{"formula": "Zr4N5", "sg": "R-3m", "case": "compare: structure", "xc": "BEEF-vdW against the same structure relaxed again", "ΔE(BEEF-vdW) vs. the trial's reported lower-lying structure [meV per atom]": 87}